First-principles data

| crystal | space group | case | theory | remark | result |
|---|---|---|---|---|---|
| ScInO3 | R3c | - | GGA-PBE | - | cell parameter a 5.454 Å; unit-cell parameter c 14.60 Å; density 5.505 g/cm3; average nearest-neighbor distance ⟨dNN⟩ 2.090 Å; average distance from Sc to its 6 nearest neighbors 2.147 Å |
| cementite-type Pd3P(010) surface | - | 7.4 Å thick film | GGA-PBEsol | - | workfunction 4.82 eV |
| ordered PdSe0.5Te0.5(11-20) surface | #187 | 4.1 Å thick film | DFT-LDA | - | workfunction 4.75 eV |
| CoPt2Ni2 | #44 | - | GGA-PBEsol | - | calculated band gap 0.00 eV |
| TiSi2-type TiGe2(001) surface | - | 11.0 Å thick film | WC | doubtful: it includes the strain energy of another functional's geometry | E_surf 1.76 J/m2 |
| FeB-type MnB(001) surface | - | 8.1 Å thick film | GGA-PBEsol | - | workfunction 4.94 eV |
| CoNi4Al5 | #123 | - | GGA-PBEsol | - | bulk modulus B 177 GPa |
| WGeSi(100) surface | #107 | 9.9 Å thick film | WC | - | workfunction 4.72 eV |
| Li3As | Pm-3m | (111) surface, 11.4 Å film | DFT-LDA | - | calculated band gap 0.00 eV |
| TiNiSi2 | Pmn21 | - | GGA-PBE | doubtful: it includes the strain energy of another functional's geometry | ΔEf -0.51 eV per atom |
| TiAl | #187 | silicon replacing aluminum, 1 out of 18 | GGA-PBE | - | density of states N(E) averaged over approximately EF ± 0.4 eV 1.066 states/eV per atom |
| TaNbV2P4 | #8 | - | SevenNet-l3i5 (machine-learned potential) | - | bulk modulus B 166 GPa |